{"compound": "ordered Hf0.5Zr0.5TaSi", "space_group": "I4mm, #107", "method": "PET-OMat-S (machine-learned potential)", "remark": "without LO-TO splitting", "maximum zone-center phonon frequency (no LO-TO splitting) [cm⁻¹]": 347}
{"compound": "SnPtU", "space_group": "P-62m, #189", "method": "BLYP+SOC", "magnetic moment per atom [μB per atom]": 0.7}
{"compound": "AgPt8", "space_group": "P-31m, #162", "system": "(0001) slab, 20.4 Å film", "method": "r2SCAN", "calculated Eg [eV]": 0.0}
{"compound": "MnZrSr2O6", "space_group": "Fm-3m, #225", "system": "potassium at the strontium position (K(Sr)), 1 in 8", "method": "r2SCAN+rVV10", "remark": "not the ground state; doubtful: the moment doesn't fit the electron count, so bands are partly filled on this k-mesh", "calculated largest eigenvalue gap in the neighborhood of the Fermi level [eV]": 2.273, "calculated highest occupied to lowest unoccupied eigenvalue gap [eV]": 0.000}